Computed values

Q: What does r²SCAN+U give for Ca2NbVO6 in P-1?
A: The EFG tensor eigenvalue V_zz for Ca is -2.46 ×10²¹ V/m², the η of the EFG at Ca is 0.41, the magnitude of C_Q(Ca) is 2.43 MHz, the Ca NQR frequency ν_NQR (highest line) is 0.511 MHz, the EFG tensor eigenvalue V_zz for Nb is -3.06 ×10²¹ V/m² and the η of the EFG at Nb is 0.22.